an antiparallel bilayer of H-WTe2 on PtS2 sliding from AbC AcA to AbC BaB stacking, sites lettered from the bottom, anions in capitals, strained to a common lattice / DFT-LDA (remark: not checked against measurements) / peak interlayer shear stress (out of AbC AcA stacking) 1119 MPa
bilayer α-In2Se3-type Ga2S3 with both fourfold sides at the interface, sliding from AcBbA BcCaB to AcBbA CaAbC stacking, site letters run upward through the stack, cations lowercase and anions uppercase / rev-vdW-DF2 (remark: not checked against measurements) / peak interlayer shear stress τ_max 298 MPa